DFT results

compound & case & functional & remark & energy relative to 0.125 perovskite BaTiO3 + 0.875 perovskite CaTiO3 [meV per formula unit] \\
\hline
8-formula-unit BaTiO₃ perovskite supercell with 7 Ca substituted for Ba & single SQS, relaxed to zero stress & r²SCAN+rVV10 & not checked against measurements & 93.3 \\